At the PET-MAD (a learned potential, unrelaxed) level, Ga for Si in plane 4 (site 1, with 4 Si as neighbours) at a contact of amorphous Ti0.50Si0.50 on Si, sample 6 shows a segregation energy relative to the bulk of 0.114 eV.
At the r2SCAN (VASP, relaxed) level, Se for Si in the film (site 1, with 6 Ti and 2 Si as neighbours) at a contact of amorphous Ti0.50Si0.50 on Si, sample 11 shows a segregation energy relative to the bulk of -1.62 eV, an electron barrier height shift of 0.0314 eV and a volume change on adding the dopant of -2.28 Å³.
At the r2SCAN (VASP, relaxed, force limit: 0.01) level, phosphorus replacing silicon at site 9, surrounded by 4 Ti, 1 Ge and 1 Si, in an amorphous Ti<sub>0.50</sub>(Si,Ge)0.50 film contacting Si<sub>0.5</sub>Ge<sub>0.5</sub> (sample 6) shows a segregation energy relative to the bulk of -1.43 eV, an electron barrier height shift of 0.015 eV and a volume change on adding the dopant of -0.715 Å³.
At the r2SCAN (VASP, relaxed) level, the a-Ti<sub>0.33</sub>(Si,Ge)0.67/Si<sub>0.5</sub>Ge<sub>0.5</sub> interface with Sb replacing Ge at site 7 of the amorphous film (4 Ti and 2 Ge neighbours, sample 1) shows a segregation energy relative to the bulk of -1.36 eV, an electron barrier height shift of -0.0548 eV and a volume change on adding the dopant of 5.82 Å³.
According to r2SCAN (VASP, relaxed), Al for Si in plane 3 (site 1, with 4 Si as neighbours) at a contact of amorphous Ti0.50Si0.50 on Si, sample 4 has a segregation energy relative to the bulk of -0.518 eV, an electron barrier height shift of 0.507 eV and a volume change on adding the dopant of 1.21 Å³.
At the PET-MAD (a learned potential, unrelaxed) level, the gallium dopant replacing germanium at site 4 of atomic plane 3 (coordinated by 2 Ge and 2 Si) at the interface between Si<sub>0.5</sub>Ge<sub>0.5</sub> and amorphous Ti<sub>0.50</sub>(Si,Ge)0.50, sample 1 shows a segregation energy relative to the bulk of -0.0716 eV.
According to PET-MAD (a learned potential, unrelaxed), the boron interstitial at site 3 (3 Ti, 4 Ge and 1 Si neighbours) in an amorphous Ti<sub>0.50</sub>(Si,Ge)0.50 contact layer on Si<sub>0.5</sub>Ge<sub>0.5</sub> (sample 16) has a segregation energy relative to the bulk of -0.17 eV.
According to HSE06+SOC, Si-site Ga at the junction of amorphous Ni<sub>0.50</sub>(Si,Ge)0.50 with Si<sub>0.5</sub>Ge<sub>0.5</sub> (sample no. 1, layer 2, site no. 2, local environment: 2 Ge, 2 Si) has a segregation energy relative to the bulk of -0.575 eV and an electron barrier height shift of 0.310 eV.